HSE06 run on Cs2NaBiI6 (cesium sodium bismuth iodide) (I4/m, tetragonal) finished: calculated bandgap energy = 3.21 eV
PBE run on Sb2O3 (Pnma) finished: calculated bandgap energy = 2.70 eV [expt.: Sb2O3 (phase not stated): band gap = 4.2 eV]
HSE06 run on Lu7Te8I5 (Cm, monoclinic) finished: calculated bandgap energy = 1.73 eV
HSE06 run on tetragonal BiOI (P4/nmm) finished: calculated bandgap energy = 2.34 eV [expt.: band gap = 1.8 eV (PbFCl type, approximate)]